crystal	symmetry	method	result
eveite Mn₂(AsO₄)(OH)	-	r2SCAN+U	largest spin moment within a sphere 4.25 μB; best other order less best altermagnet -3.7 meV per magnetic atom
CoP₄O₁₂	P2₁	r2SCAN+U	largest spin moment within a sphere 3.09 μB; best other order less best altermagnet -14 meV per magnetic atom
Fe₂RuI₈	C2/m	r2SCAN+U+rVV10	largest spin moment within a sphere 3.70 μB
Gd(OH)₂Cl	P2₁/m	DFT-r2SCAN	largest spin moment within a sphere 6.89 μB
MnPdBr₆	C2/m	r2SCAN+U+rVV10	largest spin moment within a sphere 4.44 μB
CaLaFeSbO₆	P1	r2SCAN+U	largest spin moment within a sphere 3.43 μB
CrNiPdPt	I4̄m2	DFT-r2SCAN	largest spin moment within a sphere 3.07 μB
MoSbO5	P21/c	r2SCAN+U	largest spin moment within a sphere 0.50 μB; best other order less best altermagnet -4.1 meV per magnetic atom
Zn2VO4	P4122	r2SCAN+U	largest spin moment within a sphere 0.81 μB; mean spin splitting in the top 1 eV of filled states 0.012 eV; mean spin splitting in the bottom 1 eV of empty states 0.007 eV; best other order less best altermagnet 0.5 meV per magnetic atom
Tl₂MnGeTe₄	I4̄2m	r2SCAN+rVV10	largest spin moment within a sphere 4.37 μB
V₁₂InAl₃	Pmmm	DFT-r2SCAN	largest spin moment within a sphere 1.32 μB
MnIn₂GeO₆	R3	r2SCAN+U	largest spin moment within a sphere 4.15 μB
Mg2Co2Si	P4/mbm	DFT-r2SCAN	largest spin moment within a sphere 1.03 μB; best other order less best altermagnet -14 meV per magnetic atom
Ba2NbF8	Cm	DFT-r2SCAN	largest spin moment within a sphere 0.49 μB
MnHfBr6	P-31c	r2SCAN+U+rVV10	largest spin moment within a sphere 4.55 μB
cobalt borate phosphate	Cm	r2SCAN+U	largest spin moment within a sphere 2.60 μB; best other order less best altermagnet -2.1 meV per magnetic atom